At the SCAN level, Ag2CuSn in Pmn21 (at a pressure of 15 GPa) shows an electronic density of states near the Fermi level (within about 0.2 eV) of 0.217 states/eV per atom.
According to SevenNet-0 (machine-learned potential), GaScO3 in R32 (remark: without LO-TO splitting) has a highest-frequency Γ mode without LO–TO splitting of 631 cm⁻¹.
According to PET-OMAD-S (machine-learned potential), WMoB4 in R-3m has a bulk modulus B0 of 299 GPa.
According to GW (G₀W₀@PBE), ordered Na0.25Li0.75H in Pmmm (+1.5% (100) biaxial strain) has a calculated E_gap of 5.19 eV.